Simulation summary

Crystal; System; Theory; Remark; Result
densified amorphous SiO2; one Xe atom, at one cell's bottleneck, in a ring of 9 Si and 9 O atoms, centred 1.64 Å from the nearest atom of the undisturbed glass, closest contact Xe to O 2.68 Å, at the transition state; r2SCAN+rVV10; the glass is a bond-switching model; "QTAIM charge of Xe 0.07 e; maximum host-atom displacement 1.15 Å; strain energy stored in the glass 2.64 eV"
amorphous phase of In-Ga-Zn-O with 2:1:1 cation stoichiometry; "O atom (bonded to 3 In; to 4 In without the defect; 3.77 Å from the defect) at an O vacancy holding one H (charge -1; as H on metal; the missing O was bonded to 3 In and 1 Ga; nearest metals In at 1.8 Å, In at 2.4 Å, Ga at 2.6 Å, In at 3.5 Å and In at 3.6 Å)"; r²SCAN; "not checked against measurements; a learned potential made the glass; it may ionize in a larger cell; metals trap two of the electrons, and in HSE06 such forms are almost never as stable as charge +1; includes a lasting rearrangement of the glass; without the cell's charged background, about 0.2 eV higher per unit of positive charge; with the core hole its sign may differ"; "initial-state O 1s binding energy relative to the average for oxygen in the defect-free film -0.35 eV; initial-state ΔBE(O 1s) vs. the same atom without the defect -0.30 eV"
bilayer of PtSSe (S-Pt-Se from the bottom) on H-MoTe2 in AbA CbA stacking; atomic planes listed from the bottom, A/B/C for anions, layers strained to share one in-plane unit cell; HSE06 on r2SCAN+rVV10 geometries; not checked against measurements; computed bandgap 0.90 eV
Ba-doped SrTiO3 perovskite (4 Ba replacing Sr per 8 f.u.); one quasi-random cell, (001) film at +2% biaxial strain, space group Ama2, pseudocubic axes a ≤ b, single domain at 0 K and fixed strain; LDA; "the same calculation in r2SCAN+rVV10 missed its lab check; for one orientation of the dopants; the cell is polar, so this may be a frozen ferroelectric's response; omits the quantum motion that keeps real SrTiO3 non-polar"; "ΔD/(ε_0 ΔE) normal to the film between E = ±1 MV/cm 88.9; P(1 MV/cm) − P(0) along the film normal 7.78 μC cm⁻²; out-of-plane W_st at 1 MV/cm 3.75 J/cm³"